DFT results

crystal & space group & theory & modulus of elasticity in shear [GPa] & elastic modulus [GPa] & Poisson's ratio & ρ [g/cm³] & hydrostatic bulk modulus [GPa] & universal anisotropy index (5G_V/G$_{R}$ + K$_{V}$/K$_{R}$ − 6) \\
\hline
ScZrPd & P4mm & DFT-r2SCAN & 37.7 & 101 & 0.34 & 6.73 & 101 & 1.1 \\
orthorhombic Au$_{2}$PdTi$_{2}$ & Cmcm, orthorhombic & DFT-r2SCAN & 48.6 & 132 & 0.36 & 12.1 & 158 & 1.0 \\